DFT results

compound  system  theory  remark  result
gaseous Re(OH)2⁻  quintet, anion of: dihydroxorhenium  ωB97X-D3(BJ)  -  Hirshfeld charge q(Re) -0.23 e; Hirshfeld partial charge of each hydroxide ligand -0.39 e; Hirshfeld spin on Re 3.72; Hirshfeld spin population per hydroxo ligand 0.14
F_Ti defect at a depth of 4.6 Å in Si/Ti-terminated C54-TiSi$_{2}$(131)  lattice parameters a < b < c, F moves off the lattice site on relaxation  RPBE on rescaled rev-vdW-DF2 geometries  the same calculation in rev-vdW-DF2 missed its lab check on pure metals; a host atom moved far off its site  formation energy of substitutional F on the Ti site relative to HF(g) − 1/2 H$_{2}$(g) and Ti(s) 4.41 eV
outward diffusion of H at the Ru/Si-terminated CsCl-type RuSi(110) surface  H_sub → H_ads between lowest-energy sites, starting depth ≤ 2.15 Å, weakest-bound of 7 adatoms per cell (9.6 nm⁻²), the rest coadsorbed  RPBE on rescaled rev-vdW-DF2 geometries  not checked against measurements  overall activation energy (no ZPE) 0.02 eV
SiOCH, modeled as methylated amorphous SiO$_{2}$ with 2.8 Si-CH$_{3}$ and 1.4 OH per nm²  reaction O-H* + CoCp2 → O-Co(C5H5)* + CpH (CoCp2 = bis(cyclopentadienyl)cobalt), lateral cell area: 1.45 nm²  rev-vdW-DF2//r2SCAN+rVV10  not checked against measurements; its electronic state is in doubt; one patch of a glass that a learned potential made; the slab may have a lower form  ΔE, separated reactants → separated products 1.31 eV; energy required to desorb the gaseous product 1.60 eV